Computed values

Within HSE06 with spin-orbit coupling where it matters, over all directions, chalcopyrite BeGeAs2 is found to have a conduction-band effective mass of 0.37 m0. MgCu4In (F-43m) was studied in DFT-r2SCAN, where its root mean square Fermi velocity equals 7.70 10⁵ m/s, its ωp,a equals 6.92 eV, its plasma energy along the b direction equals 6.92 eV and its Drude plasma frequency for E ∥ c equals 6.92 eV. Within HSE06, of the electrons alone, at long wavelengths, pyrochlore Ca2Ta2O7 is found to have a birefringence magnitude of 0.000 and a refraction index of 2.030. Within DFT-r2SCAN, Y3Cu2Ga3 (Cmcm) is found to have a r2SCAN plasma frequency of 3.16 eV, a r2SCAN resistivity of a square wire of width 8 nm at 300 K of 42.1 μΩ·cm, a r2SCAN electron-phonon resistivity at 77 K in the Ziman approximation of 9.75 μΩ·cm, an electron transport lifetime τtr at 300 K (Drude model, r2SCAN) of 9.1 fs, a temperature coefficient of the phonon-limited resistivity at 300 K of 0.352 % per K and a resistivity anisotropy ρ_max/ρ_min (r2SCAN) of 2.89. Within DFT-r2SCAN, the (100) facet of BaPt2SnBi (P21/m) is found to have a work function φ of 3.71 eV. Within HSE06+D3, Mg2Al2S5 (P-3m1) is found to have a mean phonon thermal conductivity κph at 300 K for isotopically pure material (Boltzmann transport, HSE06) of 12.10 W m⁻¹ K⁻¹. Within DFT-HSE06, ZrTi2O6 (P1) is found to have a computed direct gap Eg^dir of 4.38 eV and a computed Eg (with SOC) of 4.38 eV. Within r2SCAN+rVV10, Pd3Te4 (C2/m) is found to have an enthalpy of formation of -0.35 eV per atom. Within PBE0, Ba3Hf2O7 (I4/mmm) (remark: without LO-TO splitting) is found to have a highest-frequency Γ mode without LO–TO splitting of 681 cm-1. antiperovskite Nd3TlC was studied in DFT-r2SCAN (remark: 4f moments left out), where its net magnetization equals 0.00 Bohr magnetons per atom. Within DFT-r2SCAN, the (201) facet of MnCo3Ge2 (Pmma) is found to have a surface energy γ of 1.32 J/m^2. The (22-1) surface of ZnBe2Te3 (Cc) was studied in DFT-r2SCAN, where its surface energy γ equals 0.54 J/m^2.